Calculated properties

## reaction Cu(hfac)(cod)(g) + 3 AlH3(N(CH3)3)(g) → CuAl2(s) + AlH2(hfac)(g) + cod(g) + 3 N(CH3)3(g) + 7/2 H2(g), cod: 1,5-cyclooctadiene, hfac: hexafluoroacetylacetonate
ωB97M(2) with measured sublimation enthalpies and rev-vdW-DF2's formation energy of the solid results
remark: the same calculation in ωB97M-V missed its lab check
reaction enthalpy at 298 K: -0.69 eV